First-principles data

Ca2ScRuO6 (C2/m), on the lattice of Sr2ScRuO6; hybrid DFT (HSE06); total magnetic moment per atom: 0.30 μB/atom
ScTiRu6B (I-4m2); DFT (r2SCAN); calculated VBM–CBM gap: 0.00 eV
FeCu3 (I4/mmm); r²SCAN+rVV10; mean atomic volume: 11.6 A^3/atom
Co2Cu3In5 (P3m1); DFT (PBEsol); mean atomic volume: 17.1 A^3/atom
CdPbHg4Se2Te4 (C2); hybrid DFT (HSE06); ρ: 7.383 g/cm³; average distance from each atom to its closest neighbor: 2.629 Å; lattice parameter along the a axis: 21.56 Å; b-axis lattice constant: 4.826 Å; unit cell dimension c: 7.909 Å; β (conventional cell): 101.8 degrees
C11H12FIN4O3 (P1), at 2 GPa; r²SCAN+rVV10 (remark: doubtful); CBM effective mass: 1.59 m_0
RaSr2PdO5 (Immm), +1.6% uniaxial strain along [010], other dimensions held; v2-sregTM; calculated VBM–CBM gap: 0.00 eV
ErZrCo2 (Fm-3m); HISS; calculated VBM–CBM gap: 0.00 eV
PtCu6 (R-3); optB88-vdW (remark: doubtful: it includes the strain energy of another functional's geometry); E_f: -0.06 eV per atom
Ti3RuRh2 (P4/mmm); DFT (PBEsol) (remark: doubtful: two programs disagree under PBEsol); index of refraction at 589 nm: 4.007; extinction coefficient κ (λ = 589 nm): 2.665
Y6Sc2CN (P4/mmm), on the lattice of Y6Ga2CN; DFT (PBEsol); density of electronic states g(E) within roughly 0.2 eV on either side of the Fermi level: 1.302 states/eV per atom
Na2La2SbCl5 (I4/mmm), at 1 GPa; GW (G0W0@HSE06); calculated VBM–CBM gap: 0.58 eV
KLaO2 (P6_3/mmc); DD-r²SCANH; calculated minimum vertical band gap: 6.459 eV
Sr2Mg3GaSn4 (P-4m2); DFT (PBEsol); E_f: -0.40 eV per atom
Cr5Ni3 (Cmmm); mTASK; density of electronic states g(E) within roughly 0.2 eV on either side of the Fermi level: 0.904 states/eV per atom
PdCdIn4 (P4/mmm); DFT (PBEsol) (remark: without LO-TO splitting); ω_max(Γ): 163 1/cm
HgZn3S3Te (R3m), +0.8% biaxial strain in the (0001) plane; DFT (r2SCAN); lattice parameter along the a axis: 4.013 Å; unit cell dimension c: 40.10 Å; ρ: 5.528 g/cm³; average distance from each atom to its closest neighbor: 2.415 Å; shortest Zn–neighbor distance in the first coordination shell: 2.334 Å; first-shell Zn bond distance (max.): 2.642 Å
CsBrF6 (R-3m), -3% uniaxial strain along [0001]; hybrid DFT (HSE06); calculated VBM–CBM gap: 5.23 eV
NaHg (Cmcm), at 2 GPa; DFT (r2SCAN); density of electronic states g(E) within roughly 0.4 eV on either side of the Fermi level: 0.370 states/eV per atom
InCuTiCl6 (P312), +1.5% biaxial strain in the (0001) plane; DFT (r2SCAN); energy relative to the unstrained structure: 1.265 meV per atom; half-trace of the in-plane stress tensor (compression negative): 0.573 GPa
Ni3Al5 (C2/m), +3% biaxial strain in the (001) plane; DFT (r2SCAN); calculated VBM–CBM gap: 0.00 eV
NbMoS4 (P2/m); rev-vdW-DF2; density of electronic states g(E) within roughly 0.2 eV on either side of the Fermi level: 0.547 states/eV per atom
KMnCl3 (Pm-3m), at 2 GPa; DFT-LDA; total magnetic moment per atom: 0.00 μB/atom
Ga4TaNb3O16 (C2), -3.6% uniaxial strain along [001]; DFT (r2SCAN); energy relative to the unstrained structure: 12.72 meV per atom; uniaxial stress (+ tensile, − compressive): -10.48 GPa